Simulation summary

harmonic transition-state theory on rev-vdW-DF2 run on SiHCl3* scission to SiHCl2* + Cl* on Si-terminated PtSi (011) (axis convention b < a < c) precovered by 5.1 F nm⁻², slab area 1.58 × 10⁻¹⁴ cm² per cell (remark: this method missed its lab check on clean surfaces' barriers) finished: decadic logarithm of the forward rate coefficient in s⁻¹ at 200 °C = -6.6, decadic logarithm of the forward rate coefficient in s⁻¹ at 300 °C = -3.4, decadic logarithm of the forward rate coefficient in s⁻¹ at 400 °C = -1.2, log10 of the reactive sticking coefficient at 300 °C, neglecting site blocking by the layer = -17.0
harmonic transition-state theory on RPBE//rev-vdW-DF2 run on Ir–CF3C(O)CC(CF3)O bond cleavage in Ir(CF3C(O)CC(CF3)O)(CO)2*, yielding Ir(CO)2* and CF3C(O)CC(CF3)O*, on Ir(100) finished: decadic logarithm of the forward rate coefficient in s⁻¹ at 200 °C = 11.5, decadic logarithm of the forward rate coefficient in s⁻¹ at 300 °C = 11.8, decadic logarithm of the forward rate coefficient in s⁻¹ at 400 °C = 11.9, log10 kb (s⁻¹ per site, unit coverages) at 300 °C = 5.5